Computed values

Calculations on SnMgCa (P4/nmm, #129) with r²SCAN yield a 1D u_rms(Ca) at 298 K of 0.113 angstrom, a 1D u_rms(Mg) at 298 K of 0.105 angstrom and a 1D u_rms(Sn) at 298 K of 0.095 angstrom.
Calculations on Sc2MnO4 (Fd-3m, #227) with r2SCAN+U yield a 1D u_rms(Mn) at 298 K of 0.076 angstrom, a 1D u_rms(Sc) at 298 K of 0.068 angstrom and a 1D u_rms(O) at 298 K of 0.072 angstrom.
With r2SCAN+rVV10, we obtain for AgKTe (P6_3/mmc, #194) a 1D u_rms(K) at 298 K of 0.145 angstrom, a 1D u_rms(Ag) at 298 K of 0.145 angstrom and a 1D u_rms(Te) at 298 K of 0.130 angstrom.
With r2SCAN+rVV10, we obtain for ZrHfSeS5 (Pm, #6) a 1D u_rms(Hf) at 298 K of 0.080 angstrom, a 1D u_rms(Zr) at 298 K of 0.080 angstrom, a 1D u_rms(Se) at 298 K of 0.099 angstrom and a 1D u_rms(S) at 298 K of 0.095 angstrom.
Calculations on NiGa2O4 (nickel gallium oxide) (Imma, #74) with r2SCAN+U yield a 1D u_rms(Ni) at 298 K of 0.060 angstrom, a 1D u_rms(Ga) at 298 K of 0.059 angstrom and a 1D u_rms(O) at 298 K of 0.066 angstrom.
With r2SCAN+rVV10, we obtain for InAgTeS (Cc, #9) a 1D u_rms(Ag) at 298 K of 0.189 angstrom, a 1D u_rms(In) at 298 K of 0.135 angstrom, a 1D u_rms(Te) at 298 K of 0.138 angstrom and a 1D u_rms(S) at 298 K of 0.136 angstrom.
With r²SCAN, we obtain for Zn4Se3S (R3m) a 1D u_rms(Zn) at 298 K of 0.110 angstrom, a 1D u_rms(Se) at 298 K of 0.096 angstrom and a 1D u_rms(S) at 298 K of 0.093 angstrom.
Calculations on HfAlCuS4 (Imma, #74) with r²SCAN yield a 1D u_rms(Cu) at 298 K of 0.107 angstrom, a 1D u_rms(Al) at 298 K of 0.094 angstrom, a 1D u_rms(Hf) at 298 K of 0.093 angstrom and a 1D u_rms(S) at 298 K of 0.083 angstrom.